Q: What does HSE06 (partly with r2SCAN force constants) + T-matrix and Boltzmann transport give for a Sn_Ga center in GaN (1E20 defects/cc, defect charge +1, free-carrier scattering off) (remark: the same calculation in r2SCAN missed its lab check on dopants that give free carriers)?
A: The mean phonon-defect scattering rate from the mass change alone (1 THz) is 0.023 ns⁻¹, the mean phonon-defect scattering rate from the mass change alone (1.5 THz) is 0.13 ns⁻¹, the mean phonon-defect scattering rate from the mass change alone (2 THz) is 0.48 ns⁻¹, the mean phonon-defect scattering rate from the mass change alone (3 THz) is 4.4 ns⁻¹, the mean phonon-defect scattering rate from the mass change alone (4 THz) is 37 ns⁻¹ and the mean phonon-defect scattering rate from the mass change alone (6 THz) is 22 ns⁻¹.

Task: estimate the r2SCAN + T-matrix and Boltzmann transport result for C on O's site in alpha-Al2O3 [R-3c] (charge +4, C relaxed off the site, like an interstitial beside a vacancy, no free-carrier scattering, 1e20 defects/cm³) (remark: this method missed its lab check on dopants that give free carriers).
Answer: mean phonon-defect scattering rate from the mass change alone (2 THz) 0.0015 ns⁻¹, mean phonon-defect scattering rate from the mass change alone (3 THz) 0.0073 ns⁻¹, mean phonon-defect scattering rate from the mass change alone (4 THz) 0.023 ns⁻¹, mean phonon-defect scattering rate from the mass change alone (6 THz) 0.11 ns⁻¹, mean phonon-defect scattering rate from the mass change alone (8 THz) 0.27 ns⁻¹ and mean phonon-defect scattering rate from the mass change alone (12 THz) 5.4 ns⁻¹